Simulation summary

According to DFT (r2SCAN), Co2RhAl8 intermetallic (space group Immm) has a heat of formation of -0.43 eV per atom.